First-principles data

We ran r2SCAN on Ca2LaCu2Zn2Si4 in Immm and found that its K0 is 80 GPa.
We ran r2SCAN on YbMg2RuH8 in P-3m1 and found that its magnitude of CQ(Ru) is 10.3 MHz and its highest Ru NQR frequency is 3.09 MHz.
We ran r2SCAN on Pt5Sn in Cmmm and found that its nearest-neighbour Pt–Pt distance is 2.80 Å and its Pt–Sn nearest-neighbor distance is 2.81 Å.
We ran r2SCAN on Ca3Pd7B2 in R-3m and found that its Pd–B nearest-neighbor distance is 2.15 Å, its nearest-neighbour Pd–Pd distance is 2.74 Å and its Ca–Pd nearest-neighbor distance is 3.12 Å.
We ran r2SCAN on Na2Au3Si2 in C2/m and found that its mean net atomic charge of Na from Bader analysis is 0.83 e, its mean net atomic charge of Au from Bader analysis is -0.82 e and its mean net atomic charge of Si from Bader analysis is 0.40 e.
We ran r2SCAN on Sr2Cu3 in Cmcm and found that its DOS at the Fermi level is 0.47 per eV per atom.
We ran r2SCAN on MnAu3In in P21/m and found that its atomic volume is 17.9 Å³ per atom.
When Pt5CuSi in P4/mmm is calculated with r2SCAN, the C11 is 313 GPa, the C12 is 214 GPa, the C13 is 184 GPa, the C33 is 293 GPa, the C44 is 79.0 GPa and the C66 is 124 GPa.
We ran r2SCAN+U on CrVO3 in P1 and found that its computed minimum direct energy gap is 1.08 eV.
When Sc2MgAg2 in P4/mbm is calculated with r2SCAN, the computed E_gap is 0.00 eV.
We ran r2SCAN on YFe2GeSi in I4mm and found that its atomic volume is 16.1 Å³ per atom.
When Y4Mg3Ni in P4/mmm is calculated with r2SCAN, the Js is 0.027 T and the spin polarization at the Fermi level is 18 %.